DFT results

rhombohedral trinickel carbide, Zn<sub>Ni</sub>, 1 in 24 by hybrid DFT (HSE06) → DOS near E<sub>F</sub> (about ±0.4 eV) 0.340 states/eV per atom
zirconium vanadium molybdenum nitride ZrV<sub>3</sub>Mo<sub>2</sub>N<sub>6</sub> (space group P3m1, No. 156) by HSEsol → DOS near E<sub>F</sub> (about ±0.4 eV) 0.390 states/eV per atom
hafnium zinc nitride Hf<sub>3</sub>Zn<sub>3</sub>N (space group Fd-3m, No. 227), Zr<sub>Hf</sub>, 1 in 12 by DFT (r2SCAN) → DOS near E<sub>F</sub> (about ±0.4 eV) 0.555 states/eV per atom
chromium cobalt arsenide CrCo<sub>5</sub>As (space group P4/mmm, No. 123) by DFT-PBEsol → DOS near E<sub>F</sub> (about ±0.4 eV) 1.039 states/eV per atom, spin polarization ratio near the Fermi energy -18.89 %, maximum site-projected spin moment 0.704 μB
Fe-Co compound Fe<sub>11</sub>Co (space group P-6m2, No. 187), Al<sub>Fe</sub> (site 6 of 6), 9.09% Al by DFT (r2SCAN) → DOS near E<sub>F</sub> (about ±0.4 eV) 0.920 states/eV per atom, spin polarization ratio near the Fermi energy -68.33 %, net spin magnetisation per cell 29.26 μB, maximum site-projected spin moment 2.935 μB
lanthanum iron silicide LaFeSi<sub>2</sub> (space group Cmcm, No. 63), As<sub>Si</sub> (5-fold site), 1 in 16 by BEEF-vdW → DOS near E<sub>F</sub> (about ±0.4 eV) 0.588 states/eV per atom
Pd2AuSnSb (space group P3m1), Ga substituting for Sn, 1 in 6 by mBEEF → DOS near E<sub>F</sub> (about ±0.4 eV) 0.367 states/eV per atom
HgGeTe (space group P3m1, No. 156), V<sub>Hg</sub><sup>0</sup>, 27-atom cell by HISS → DOS near E<sub>F</sub> (about ±0.4 eV) 0.080 states/eV per atom
Ti<sub>5</sub>C<sub>3</sub>P<sub>2</sub> (space group R-3m, No. 166), P<sub>C</sub><sup>0</sup> (site 2 of 2), 40-atom cell by hybrid DFT (HSE06) → DOS near E<sub>F</sub> (about ±0.4 eV) 0.310 states/eV per atom
HfNbCr4 (space group F-43m), Co substituting for Cr, 1 in 16 by optB86b-vdW → DOS near E<sub>F</sub> (about ±0.4 eV) 0.995 states/eV per atom
Mn3Fe2Si3 (space group P63/mcm), Bi substituting for Si, 16.7% Bi by rMS-RPBEl → DOS near E<sub>F</sub> (about ±0.4 eV) 0.565 states/eV per atom, spin polarization ratio near the Fermi energy -32.76 %, net spin magnetisation per cell 26 μB, maximum site-projected spin moment 3.583 μB
Ca-Pt-Au compound Ca<sub>2</sub>PtAu (space group Amm2, No. 38) by GAM → DOS near E<sub>F</sub> (about ±0.4 eV) 0.406 states/eV per atom